Calculated properties

Q: What does DFT (r2SCAN) give for Cs2CdH4 (I4/mmm)?
A: The m<sub>e</sub>* is 0.37 m_0.

Q: What does DFT (PBEsol) give for Ru<sub>2</sub>VSi (Fm-3m) (P = 2.5 GPa) (remark: not the ground state)?
A: The near-Fermi-level density of states (DOS, window half-width ≈ 0.2 eV) is 0.833 states/eV per atom, the average electron speed at the Fermi level is 2.052 10⁵ m/s, the degree of spin polarisation around E<sub>F</sub> is 68.70 % and the maximum spin magnetic moment on a single atom is 0.768 Bohr magnetons.